Computed values

According to PET-OMat-S (machine-learned potential), cubic VW3 [Fm-3m, cubic] has an energy of mixing from V and W in the Im-3m structure of -82.30 meV/atom. According to DFT (r2SCAN), the (11-20) surface of Re3N [P-6m2] (5.6 Å film) has a surface energy of 3.8 J/m².